r2SCAN meta-GGA predicts that RuAl (CsCl prototype), Σ3 (112)[1-10] symmetric tilt grain boundary, Cl on Ru site (most favorable segregation site, 1 solute per 0.87 nm²) (remark: the host has moments that may be an artifact) has a d$_{min}$(Cl-Ru) at the Cl solute of 2.41 Å, a d$_{min}$(Cl-Al) at the Cl solute of 2.43 Å, a Bader charge of solute Cl of -0.86 e and a Voronoi volume V$_{V}$ of solute Cl of 14.9 Å³.
r2SCAN+rVV10 gives AlN (wurtzite), Mg content 8.33% and Hf content 8.33% of cation sites ((0001) film, ε$_{xx}$ = ε$_{yy}$ = -3%, single SQS cell (Al$_{40}$Mg$_{4}$Hf$_{4}$N$_{48}$), single ferroelectric domain) a piezoelectric tensor component e33 at fixed internal coordinates of -0.60 C/m², an e33, ionic part of 1.89 C/m² and a C33 at fixed internal atomic coordinates of 491 GPa.
transition-state theory on optB88-vdW//r2SCAN+rVV10 predicts that the reaction [C4H10O2Si]H* + MoO2Cl2 → [C4H10O2Si]MoO2Cl* + HCl at a full inhibitor layer of butyltrihydroxysilane (bound by Si(nBu)(OH)3 + H* → SiC4H11O2* + H2O; 2.8 per nm²) on amorphous SiO2 with 4.1 OH per nm² (1.45 nm² cell, gas at 10 Pa) (remark: not checked against measurements; one patch of a glass that a learned potential made; the slab has a lower form; with estimated vibrations) has a log10 of net reaction events per site per second at 250 °C, disregarding competing reactions of 2.5, a log10 of net reaction events per site per second at 400 °C, disregarding competing reactions of 1.7 and a log10 of net reaction events per site per second at 550 °C, disregarding competing reactions of 1.2.
B3LYP-D4/C-PCM predicts that Si-O bond breaking by HF$_{2}$⁻ (aqueous, SiO_xN_y cluster model Si(OSiH$_{3}$)$_{2}$(NH$_{2}$)-OSiH$_{3}$) (1 M etchant, 3 more waters treated explicitly, associative channel) (remark: this method missed its lab check; probably overstates the barrier, as another protonated group would leave first) has a G(top) − G(bottom) at 25 °C for the two points that set the ωB97M-V barrier of 68.1 kJ/mol.
B2GP-PLYP-D3(BJ)//ωB97X-D3(BJ) predicts that the gas-phase dissociative electron attachment e⁻ + GaMeEt → GaEt + CH3⁻ (remark: not checked against measurements) has a thermodynamic threshold energy at 0 K of 1.48 eV.
r2SCAN meta-GGA gives Cr on Si's site in 4H-SiC (space group P63mc) (on the quasi-cubic site of Si, net spin 2 μB at charge 0 and 3 μB at charge -1) (remark: from an extrapolated curve; such barriers missed their lab check, and real ones can be far lower) a classical electron capture barrier at charge 0 from the configuration coordinate diagram of 0.01 eV.
DFT (PBEsol) gives a 6-atom Zn cluster on W(110) (lowest form found, unreacted with the surface) (remark: the same calculation in r2SCAN+rVV10 missed its lab check; a larger cell may hold a lower, longer shape) an island binding energy per atom with respect to well-separated adatoms (> 0 if bound) of 0.25 eV, a single-atom removal energy, referenced to an isolated adatom on the surface of 0.39 eV, an energy per atom above the bulk-metal reference of -0.50 eV, an E$_{b}$ = (E$_{slab}$ + n E$_{atom}$ − E$_{cluster}$/slab)/n of 2.08 eV, an energy to split into supported clusters of 4 and 2 atoms of 0.56 eV and an energy to split into supported clusters of 3 and 3 atoms of 0.62 eV.
transition-state theory on PBEsol with r2SCAN+rVV10's prefactor gives a single Cu adatom on 1 ML pseudomorphic Al/Ru(0001) (remark: not checked against measurements; the added element's arrangement is assumed; only a scale, as the barrier is under 3 kT) a surface-diffusion hop rate per path, lowest-barrier direction, 25 °C of 1.3e+11 s⁻¹, a surface-diffusion hop rate per path, lowest-barrier direction, 100 °C of 2.2e+11 s⁻¹, a surface-diffusion hop rate per path, lowest-barrier direction, 250 °C of 4.3e+11 s⁻¹ and a surface-diffusion hop rate per path, lowest-barrier direction, 400 °C of 6.2e+11 s⁻¹.
HSE06 hybrid DFT gives vacant O site in amorphous In–Ga–Zn oxide (In:Ga:Zn = 4:1:1) (N = 174 atoms, sample 6, E$_{F}$ − E$_{CBM}$ = 0, with respect to ½O$_{2}$) (remark: a learned potential made the glass; not checked against measurements) a sum of the lowest formation energy and the long-range migration barrier, charge +2 of 2.52 eV.
r2SCAN+rVV10 predicts that the reaction Zr* + 4 F* + Hdmae(g) → Zr vacancy + ZrF3(dmae)(g) + HF(g) (dmae = 2-dimethylaminoethoxide) at a top Zr atom (originally bonded to 6 F) on ZrF$_{4}$(100) in the β phase (simulation cell with a 1.54 nm² cross-section parallel to the surface) (remark: this method missed its lab check on which materials etch) has an overall reaction energy per removed atom of 3.16 eV.
PBEsol on HSE06 geometries gives Ti replacing Hf in monoclinic hafnium oxide (charge -2, spin 1, about C1 symmetry, nucleus: Hf with 7 O at 2.04 to 2.28 Å, 3.38 Å from the atom with the most spin) a ∫(ρ↑ − ρ↓) dV over the atom's Voronoi cell of 0.025 electrons.
LAK predicts that V3B2 (space group P4/mbm) (remark: not checked against measurements) has a Sharvin conductance per unit area through the (001) plane of 0.681 ×10¹⁵ S/m², a Sharvin conductance per unit area through the (100) plane of 0.480 ×10¹⁵ S/m², a Sharvin conductance per unit area through the (110) plane of 0.469 ×10¹⁵ S/m², a Sharvin conductance per unit area through the (101) plane of 0.620 ×10¹⁵ S/m², a Sharvin conductance per unit area through the (111) plane of 0.581 ×10¹⁵ S/m² and a ballistic conductance per area, mean over all planes of 0.529 ×10¹⁵ S/m².
LAK on r2SCAN geometries gives an O atom (bonded to 2 In and 2 Zn at 1.90 to 2.29 Å) in amorphous In-Ga-Zn oxide (In:Ga:Zn = 3:1:2) (defect-free, quenched sample 1) (remark: such values missed their lab check; a learned potential made the glass) a C_Q (e²qQ/h) of ¹⁷O of -2.49 MHz.
BEEF-vdW on rev-vdW-DF2 geometries predicts that an ordered monolayer of the silanetriol C6H8O3Si (O-H* + R-Si(OH)3 → O-Si(OH)2R* + H2O, R = phenyl) on hydroxylated α-Al2O3(0001), with 15.3 bridging OH per nm² (5.11 molecules per nm², 2 per cell) (remark: this kind of calculation missed its lab check; such changes were mostly too negative; the silanes aren't cross-linked) has a surface-dipole contribution to the work function change on coating (vacuum-level step, no band bending) of 1.17 eV.
r2SCAN+rVV10 gives Se replacing S in 3R-molybdenum disulfide (site 3a, first coordination shell 3 × Mo, average site–Mo distance 2.40 Å) a Bader charge of the Se atom in charge state 0 of -0.45 e.
PBEsol on HSE06 geometries gives the model's only O atom bonded to two In and one Ga in the amorphous InGa3Zn2O8 in a stack of amorphous InGa$_{3}$Zn$_{2}$O$_{8}$ capped with amorphous HfO$_{2}$ (remark: atoms' shifts narrowly missed their lab check; one small model of the interface) an initial-state O 1s core-level shift relative to the mean line inside amorphous InGa$_{3}$Zn$_{2}$O$_{8}$ of -0.25 eV.
rev-vdW-DF2 predicts that Cl loss from HfCl$_{4}$* to give HfCl$_{3}$* and Cl* on the Si-terminated (210) facet of HfSi (axis convention b < c < a) has a d$_{TS}$(Hf-Cl), breaking bond of 3.12 Å, a TS imaginary mode frequency with a frozen slab (absolute value) of 58 cm⁻¹, a total net Bader charge of the adsorbed species in the TS geometry of -0.89 e and an E$_{ZPE}$(TS) − E$_{ZPE}$(IS) of -0.02 eV.
PBEsol on r2SCAN geometries gives vacancy-assisted Co migration in Ru-Ti compound RuTi (space group Pm-3m) (Ru-site species + V_Ru pair, chemical-potential range cut off by elemental precipitation or spontaneous vacancies, stability against other compounds not imposed) (remark: the same calculation in r2SCAN missed its lab check; an upper bound; diffusion in real samples may be far faster) a diffusion activation energy at the equilibrium vacancy concentration under Ru-rich conditions of 6.74 eV and a diffusion activation energy at the equilibrium vacancy concentration under Ti-rich conditions of 5.23 eV.
r2SCAN+rVV10 gives the band of the antisymmetric Si-Cl stretch of Cl bonded to Si (one mode per cell) at the reacting site after the step SiH2Cl2(g) → SiHCl2* + H* (at neighbouring atoms of two dimers in one row (bare Ge and bare Ge)) on pristine Si(001)(2×1) (cell covering 2.4 square nanometres) (remark: the product may have lower forms) an average length of the stretching bonds of 2.049 Å and a Cartesian interatomic force constant along the bond of 14.9 eV/Å².
r2SCAN+rVV10 predicts that AlN (wurtzite), Zn content 16.7% and Zr content 16.7% of cation sites ((0001) film, ε$_{xx}$ = ε$_{yy}$ = 0%, single SQS cell (Al$_{32}$Zn$_{8}$Zr$_{8}$N$_{48}$)) has an effective number of nearest neighbors of N of 3.8 and a mean bond length at N sites of 1.938 Å.
ωB97X-D3(BJ) predicts that gaseous HfCl4(NH3) (name: amminetetrachlorohafnium) has a Hirshfeld partial charge on hafnium of 0.59 e, a Hirshfeld charge per Cl atom of -0.21 e and a sum of Hirshfeld atomic charges over the NH3 ligand of 0.26 e.
B3LYP-D4/C-PCM with 12 explicit outer waters predicts that the [Ce(NH$_{2}$O)(H$_{2}$O)$_{6}$]2+ cation in aqueous media (dodecahedral, doublet, ligand bound by 1 O on N and 1 amine N; ligand, in any protonation state: hydroxylamine) has a mean bond length from Ce to the ligand's O on N of 2.341 Å, an average bond distance between Ce and the amine N of the ligand of 2.538 Å, an average Ce–O$_{w}$ bond distance of 2.602 Å, a H-bond count with outer waters (solute as donor) of 12 and a number of H-bonds accepted from outer-shell waters of 6.
r2SCAN-D4//PBE0-D3(BJ) predicts that the gas-phase reaction Ir(iPr-amd)(cod) → Ir(cod) + iPr-amd (cod: 1,5-cyclooctadiene, iPr-amd: N,N'-diisopropylacetamidinato) (remark: not checked against measurements) has a bond-breaking enthalpy at 298 K of 448.5 kJ/mol.
transition-state theory on r2SCAN+rVV10 (no better than guessing on published processes) predicts that the initial uptake of bis(cyclopentadienyl)cobalt after the inhibitor (dimethylamino)trimethylsilane (100 Pa; a layer with a one-molecule gap in each cell wherever it stays, which leaves SiOCH with none) on Cu(111) (bare) versus SiOCH, represented by methylated amorphous SiO$_{2}$ with 2.8 Si–CH$_{3}$ and 1.4 OH per nm² (p$_{precursor}$ = 10 Pa) (remark: this method missed its lab check on sticking probabilities; first steps on ideal surfaces, not a film's selectivity; one patch of a glass that a learned potential made; the slab may have a lower form; this approach missed its lab check on selectivity; uptake on Cu(111) may be too high) has a log10(R_Cu(111)/R_SiOCH) for uptake at 150 °C of 7.7, a log10(R_Cu(111)/R_SiOCH) for uptake at 250 °C of 6.0 and a log10(R_Cu(111)/R_SiOCH) for uptake at 350 °C of 4.8.
RPBE on r2SCAN+rVV10 geometries predicts that the short-circuited Ir(110)/Pca2_1-Hf$_{0.5}$Zr$_{0.5}$O$_{2}$(001)/Ir(110) heterostructure (8 cation planes thick, ordered alloy, fcc Ir strained to fit the film, abrupt single-domain model, polarization counted from cubic fluorite, polarized from bottom to top, with one O moved from the film's outermost layer into the electrode at the top interface, one per 79 Å², neutral cell) (remark: not checked against measurements; an electrode reconstructed; the defect is spread over several sites; an unfinished lab check has two electrodes in the wrong order) has an energy to transfer that O atom into the electrode of 4.21 eV.
r2SCAN-D4/SMD//B3LYP-D4 predicts that the splitting of the Si–Si linkage in Si(SiH$_{3}$)$_{2}$(OH)-SiH$_{3}$ (a molecular model of silicon) by the combined action of HF and H$_{3}$O⁺ in water (direct mechanism without adduct formation, not the lowest-energy route found, 3 extra explicit waters, 1 mol L⁻¹ pre-associated etchant) (remark: this method missed its lab check; a structure keeps a stray imaginary mode) has a maximum Gibbs energy rise from the reactants or any minimum to a later transition state at 25 °C of 130.6 kJ/mol.
ωB97X-D3(BJ) gives gaseous MgI2 (name: magnesium diiodide) a Hirshfeld partial charge on magnesium of 0.56 e and a Hirshfeld charge per I atom of -0.28 e.
DFT (PBEsol) predicts that scandium-doped wurtzite GaN (41.7% of cation sites) (0 GPa, Ga$_{28}$Sc$_{20}$N$_{48}$ quasirandom supercell, single configuration) (remark: the same calculation in r2SCAN+rVV10 missed its lab check) has an in-plane optical dielectric constant (perpendicular to c) of 6.32 and a high-frequency dielectric constant parallel to the c axis of 6.56.
r2SCAN meta-GGA predicts that an In atom (bonded to 6 O; 3.61 Å from the defect) at an O vacancy (charge +2; the missing O was bonded to 4 In; nearest metals In at 1.8 Å, In at 2.2 Å, In at 2.2 Å, In at 2.8 Å and In at 3.6 Å) in amorphous phase of In-Ga-Zn-O with 5:1:6 cation stoichiometry (remark: not checked against measurements; a learned potential made the glass; includes a lasting rearrangement of the glass; without the cell's charged background, about 0.2 eV higher per unit of positive charge; with the core hole its sign may differ) has an In 1s binding energy shift in the initial-state approximation, relative to the In mean in the pristine film of -0.30 eV and an initial-state indium 1s core-electron binding energy minus that of the same atom without the defect of 0.02 eV.
scalar-relativistic r2SCAN predicts that the isolated neutral N–I diatomic system (lowest state identified, negative values mean the iodine end is negative) has a net electric dipole at a pair distance of 1.8 Å of 2.11 D and a net electric dipole at a pair distance of 2 Å of 1.60 D.
HSE06 on r2SCAN geometries gives an In atom (bonded to 4 O; 3.07 Å from the defect) at an O vacancy holding one H (charge +1; as H on metal; the missing O was bonded to 2 In, 1 Ga and 1 Zn; nearest metals Ga at 1.8 Å, Zn at 2.0 Å, In at 2.5 Å, In at 3.1 Å and In at 3.7 Å) in amorphous InGaZnO4 of low density (5.24 g/cm³) (remark: such values missed their lab check, which had only other elements; a learned potential made the glass) a quadrupole coupling constant C_Q of ¹¹⁵In of -187 MHz.
DFT (PBEsol) predicts that monolayer CuInP$_{2}$S$_{6}$ in the CuInP$_{2}$S$_{6}$-type structure (+1% isotropic in-plane strain, structural relaxation from a polar state, polarization directed upward) (remark: not checked against measurements) has a VBM relative to the vacuum level above of -5.882 eV and a conduction band minimum relative to the top vacuum level of -4.230 eV.